Computed values

## N₂O₄ in P2₁/c
r2SCAN+rVV10 results
highest phonon frequency ω_max: 1850 cm⁻¹
frequency of the highest longitudinal optical (LO) mode at the Γ point: 1850 cm⁻¹
DOS-weighted average phonon frequency ωav: 598 cm⁻¹
Debye temperature from the mean phonon frequency: 1147 K
largest phonon DOS gap: 417 cm⁻¹
phonon zero-point energy EZP: 111.2 meV per atom